First-principles data

Within r²SCAN, Ag2Au2Zn7 (C2/m) is found to have an electric field gradient (EFG) V_zz at silver nuclei of 1.87 ×10²¹ V/m² and an asymmetry parameter of the electric field gradient at Ag of 0.45.